## pristine CoSi2(111) terminated by a complete Si–Co–Si triple layer, surface Co atom (bonded to H and 7 Si, and to B of the adsorbate; 0.4 Å below the adsorbate-free surface's top heavy atom) beside intact adsorbed BH3, adsorbed at an areal density of 0.91/nm²
r²SCAN ΔSCF on r²SCAN+rVV10 geometries results
remark: its lab check passed, but had no case like this
Co 2p3/2 binding energy shift relative to the substrate peak: -0.07 eV
initial-state component of the Co 2p3/2 binding energy shift with respect to the substrate line: 0.09 eV
final-state contribution to the Co 2p3/2 core-level shift relative to the substrate peak: -0.16 eV

## bare Co(0001), Co atom (bonded to 2 C, and to 4 Co of the surface) of intact adsorbed CoCp2, coverage 1.19 per nm²
RPBE ΔSCF on r²SCAN+rVV10 geometries results
remark: not checked against measurements; partly dissociated, with a bond stretched by over 18%; at best metastable, as a reacted form is lower; about the mean of a spin-split line; less sure for a transition metal in a compound
core-level Co 2p3/2 binding-energy shift (relative to Co bonded to 7 C in gaseous CoCp(CO)2, after adding the adsorbate-free surface's work function): -3.89 eV

## clean m-ZrO2(-111), Co atom (bonded to 7 C, and to Zr of the surface) of intact adsorbed CoCp(CO)2, adsorbed at an areal density of 0.75/nm²
HSE06 ΔSCF on r²SCAN+rVV10 geometries results
remark: not checked against measurements; less sure, as electrons probably drifted into a level that the hole pulls down; less sure for a transition metal in a compound
Co 2p3/2 XPS binding-energy shift relative to the Co with 7 C neighbours in gas-phase CoCp(CO)2: -1.30 eV